Computed values

1. HfO2:Eu (12.5 cat%) in the monoclinic P21/c phase with compensating V_O on 3.12% of sites, 0 GPa, Hf28Eu4O62 quasirandom supercell, single configuration: PBEsol mean static permittivity (at fixed strain) 18.4, lowest principal static permittivity (at fixed strain) 15.8, middle principal static permittivity (at fixed strain) 18.8, highest principal static permittivity (at fixed strain) 20.5